DFT results

1. C₃H₅N in Pnma, no. 62: r2SCAN+rVV10 nearest neighbours (C–H) 1.09 Å, nearest neighbours (C–N) 1.16 Å
2. La₂Pt₄Ga₃Sn in P4̄m2, no. 115: r2SCAN nearest neighbours (Pt–Ga) 2.48 Å, nearest neighbours (Pt–Sn) 2.64 Å, nearest neighbours (La–Pt) 3.36 Å
3. AcReN₂H in P4/mmm, no. 123: r2SCAN nearest neighbours (Re–H) 1.95 Å, nearest neighbours (Re–N) 2.00 Å, nearest neighbours (Ac–N) 2.79 Å
4. Zr3OsCu in Cmcm: r2SCAN nearest neighbours (Zr–Os) 2.81 Å, nearest neighbours (Zr–Cu) 2.83 Å
5. CuMg2(PO4)2 in P-1: r2SCAN nearest neighbours (P–O) 1.51 Å, nearest neighbours (Cu–O) 1.91 Å, nearest neighbours (Mg–O) 1.99 Å
6. Cu₅Cr₂O₂(PO₄)₄ in C2/m, no. 12: r2SCAN+U nearest neighbours (P–O) 1.50 Å, nearest neighbours (Cu–O) 1.88 Å, nearest neighbours (Cr–O) 1.90 Å
7. (NH₄)₂Cu(PO₃F)₂·2H₂O in C2/m, no. 12: r2SCAN+rVV10 nearest neighbours (H–O) 0.98 Å, nearest neighbours (N–H) 1.02 Å, nearest neighbours (P–O) 1.51 Å, nearest neighbours (P–F) 1.59 Å, nearest neighbours (Cu–O) 1.97 Å
8. Y₃IrC₄ in Immm, no. 71: r2SCAN nearest neighbours (C–C) 1.46 Å, nearest neighbours (Ir–C) 2.22 Å, nearest neighbours (Y–C) 2.55 Å
9. KCdUCl₆ in P3̄1c, no. 163: r2SCAN+U nearest neighbours (Cd–Cl) 2.65 Å, nearest neighbours (U–Cl) 2.78 Å, nearest neighbours (K–Cl) 3.16 Å
10. NbRuRhPd in Pmmm, no. 47: r2SCAN nearest neighbours (Nb–Ru) 2.71 Å, nearest neighbours (Rh–Pd) 2.71 Å
11. Ba₂Pt₆GeB in R3̄m, no. 166: r2SCAN nearest neighbours (Pt–B) 2.17 Å, nearest neighbours (Pt–Ge) 2.57 Å, nearest neighbours (Ba–Pt) 3.25 Å
12. PbPdP₂O₇ in Pnma, no. 62: r2SCAN nearest neighbours (P–O) 1.48 Å, nearest neighbours (Pd–O) 2.02 Å, nearest neighbours (Pb–O) 2.49 Å
13. CeSm₃N₄ in Cmmm, no. 65: r2SCAN nearest neighbours (Ce–N) 2.49 Å, nearest neighbours (Sm–N) 2.52 Å
14. Ag3Sc3SnSe8 in R-3m: r2SCAN nearest neighbours (Sc–Se) 2.71 Å, nearest neighbours (Sn–Se) 2.72 Å, nearest neighbours (Ag–Se) 2.86 Å
15. NaPuBr6 in R-3: r2SCAN+rVV10 nearest neighbours (Pu–Br) 2.68 Å, nearest neighbours (Na–Br) 2.94 Å
16. Ga₃ZrCl₇ in Cm, no. 8: r2SCAN+rVV10 nearest neighbours (Ga–Cl) 2.41 Å, nearest neighbours (Zr–Cl) 2.43 Å
17. RbAuSiS₃ in C2/m, no. 12: r2SCAN+rVV10 nearest neighbours (Si–S) 2.10 Å, nearest neighbours (Au–S) 2.30 Å, nearest neighbours (Rb–S) 3.48 Å
18. Sc₂PtZn₃ in Fmmm, no. 69: r2SCAN nearest neighbours (Zn–Zn) 2.47 Å, nearest neighbours (Pt–Zn) 2.55 Å, nearest neighbours (Sc–Pt) 2.90 Å, nearest neighbours (Sc–Zn) 2.94 Å
19. La₂Pd₅Zn₄ in Fmmm, no. 69: r2SCAN nearest neighbours (Pd–Zn) 2.49 Å, nearest neighbours (La–Zn) 3.21 Å
20. MgNiCu14 in Amm2: r2SCAN nearest neighbours (Cu–Cu) 2.50 Å, nearest neighbours (Ni–Cu) 2.52 Å, nearest neighbours (Mg–Ni) 2.54 Å
21. BaYCuTeS₂ in Cmcm, no. 63: r2SCAN+rVV10 nearest neighbours (Cu–S) 2.33 Å, nearest neighbours (Cu–Te) 2.62 Å, nearest neighbours (Y–S) 2.77 Å, nearest neighbours (Ba–S) 3.17 Å
22. Ge₁₄Si₁₇P in Pm, no. 6: r2SCAN nearest neighbours (Si–P) 2.31 Å, nearest neighbours (Si–Si) 2.35 Å, nearest neighbours (Ge–Si) 2.39 Å
23. Rb2HfIBr5 in I4mm: r2SCAN+rVV10 nearest neighbours (Hf–Br) 2.60 Å, nearest neighbours (Hf–I) 2.86 Å, nearest neighbours (Rb–I) 3.77 Å
24. LaGa in Pm-3m: r2SCAN nearest neighbours (La–Ga) 3.27 Å
25. LiIn(CN2)2 in Pbcn: r2SCAN nearest neighbours (C–N) 1.21 Å, nearest neighbours (In–N) 2.21 Å, nearest neighbours (Li–N) 2.23 Å
26. MgAg₆Al in P6̄m2, no. 187: r2SCAN nearest neighbours (Ag–Ag) 2.85 Å, nearest neighbours (Ag–Al) 2.88 Å, nearest neighbours (Mg–Ag) 2.88 Å
27. Mg5AuIn in P4/mmm: r2SCAN nearest neighbours (Mg–Au) 2.75 Å, nearest neighbours (Mg–Mg) 2.99 Å, nearest neighbours (Mg–In) 3.10 Å
28. Ti₂VSn in P4/mmm, no. 123: r2SCAN nearest neighbours (Ti–Ti) 2.70 Å, nearest neighbours (Ti–V) 2.76 Å, nearest neighbours (Ti–Sn) 2.91 Å
29. C₂₄H₃₂Cl₄N₈O₂Pt in P1̄, no. 2: r2SCAN+rVV10 nearest neighbours (N–H) 1.02 Å, nearest neighbours (H–C) 1.08 Å, nearest neighbours (N–C) 1.28 Å, nearest neighbours (C–O) 1.34 Å, nearest neighbours (C–C) 1.39 Å, nearest neighbours (N–Pt) 2.02 Å
30. K2CaMgBi2 in P-4m2: r2SCAN+rVV10 nearest neighbours (Ca–Bi) 3.11 Å, nearest neighbours (Mg–Bi) 3.11 Å, nearest neighbours (K–Bi) 3.63 Å
31. PtAlIrO₆ in P3̄1c, no. 163: r2SCAN nearest neighbours (Al–O) 1.88 Å, nearest neighbours (Ir–O) 1.95 Å, nearest neighbours (Pt–O) 2.02 Å
32. K4La3NpS8 in R-3m: r2SCAN+rVV10 nearest neighbours (Np–S) 2.85 Å, nearest neighbours (La–S) 2.90 Å, nearest neighbours (K–S) 3.21 Å